Mo3Cu4Al4 (Cm), Au_Cu defect (site 4 of 4), 1 of 12 replaced; OFR2 (remark: doubtful: it includes the strain energy of another functional's geometry); substitutional energy 0.06 eV
Pt3Ge2 (Cmcm), Zr_Pt defect (10-fold site), 1 of 18 replaced; DFT-r2SCAN; substitutional energy -0.82 eV